Mn6Co5Ge (Cmmm) | optPBE-vdW (remark: doubtful: it includes the strain energy of another functional's geometry) | formation energy from the elements -0.02 eV/atom
Ti2IrGe2 (C2/m) | DFT-PBEsol | formation energy from the elements -0.63 eV/atom
CsCuCdS2 (Cmme) | DFT-r2SCAN | formation energy from the elements -0.90 eV/atom
In3Al2GaAs3Sb3 (P31m) | GAM | formation energy from the elements 0.04 eV/atom
vanadium oxytrifluoride (Cmc21) | rVV10 | formation energy from the elements -2.77 eV/atom
BaInTaO5 (C2/c) | DFT-HSE06 | formation energy from the elements -2.60 eV/atom
Mg3LaY2Ir3 (Amm2) | vdW-DF-C09 (remark: doubtful: it includes the strain energy of another functional's geometry) | formation energy from the elements -0.60 eV/atom
WPd5Cu4 (P4/mmm) | DFT-r2SCAN | formation energy from the elements -0.08 eV/atom
WNi2 (Immm) | DFT-HSE06 (remark: doubtful: it includes the strain energy of another functional's geometry) | formation energy from the elements 0.06 eV/atom
In7As4Sb3 (R3) | optPBE-vdW | formation energy from the elements -0.16 eV/atom
Y5Sc3As4P4 (C2/m) | optPBE-vdW | formation energy from the elements -1.58 eV/atom
WRuO4 (Cmmm) | DFT-PBEsol | formation energy from the elements -1.62 eV/atom
TaNb3Ni4 (I4mm) | MACE-MPA-0 (machine-learned potential) | formation energy from the elements -0.16 eV/atom
rock-salt barium oxide (Fm-3m) | rSCAN (remark: doubtful: it includes the strain energy of another functional's geometry) | formation energy from the elements -2.69 eV/atom; vs experiment: formation enthalpy = -558.1 kJ/mol (cubic, 293 K)
MnFeB8 (P2/m) | SevenNet-0 (machine-learned potential) | formation energy from the elements -0.30 eV/atom
HfTiNbMn3 (I4/mmm) | AM05 (remark: doubtful: it includes the strain energy of another functional's geometry) | formation energy from the elements -0.13 eV/atom
Na2LiCoH6 (P-3m1) | r2SCAN+rVV10 | formation energy from the elements -0.35 eV/atom
K2MgSnS4 (I-42m) | GAM | formation energy from the elements -0.88 eV/atom
Sr2ScCuO6 (Fm-3m) | SevenNet-0 (machine-learned potential) | formation energy from the elements -2.12 eV/atom
LaTa2Fe3 (P4/mmm) | DFT-r2SCAN (remark: doubtful: a missing or small moment may come from starting with too little spin, or none) | formation energy from the elements 0.23 eV/atom
ordered Ba0.5Ca0.5Te2 (P4/nbm) | TPSS (remark: doubtful: it includes the strain energy of another functional's geometry) | formation energy from the elements -1.22 eV/atom
sodium monouranate (Pbam) | DFT-HSE06 | formation energy from the elements -2.76 eV/atom; vs experiment: formation enthalpy = -452.5 kcal/mol (α, 298 K)
Cs2K2CdP2 (R-3m) | SOGGA (remark: doubtful: it includes the strain energy of another functional's geometry) | formation energy from the elements -0.27 eV/atom
ordered Hf0.5Zr1.5Pt2GaBi (C2) | DFT-PBEsol | formation energy from the elements -0.87 eV/atom
WReS2Te2 (Cm) | r2SCAN+SOC (remark: doubtful: it includes the strain energy of another functional's geometry) | formation energy from the elements -0.32 eV/atom
YPt3P (I4mm) | PET-OMAD-S (machine-learned potential) | formation energy from the elements -1.01 eV/atom
Nb3B4 (Immm) | BEEF-vdW (remark: doubtful: it includes the strain energy of another functional's geometry) | formation energy from the elements -0.80 eV/atom
MgCd4BeS3Te3 (Cm) | DFT-r2SCAN | formation energy from the elements -0.77 eV/atom
NiNb2S4Se2 (C2/m) | DFT-r2SCAN (remark: doubtful: it includes the strain energy of another functional's geometry) | formation energy from the elements -0.92 eV/atom
Au3Ag2Sn3 (P63/mcm) | DFT-PBEsol | formation energy from the elements -0.11 eV/atom
K2BaCd2Te4 (C2/m) | GAM (remark: doubtful: it includes the strain energy of another functional's geometry) | formation energy from the elements -0.75 eV/atom
Cu2Ge (P4/nmm) | MACE-MPA-0 (machine-learned potential) | formation energy from the elements 0.03 eV/atom